DFT results

At the r2SCAN0 level, Al4P2AsSb (space group R3m) (at 8 GPa) shows a calculated bandgap of 1.29 eV.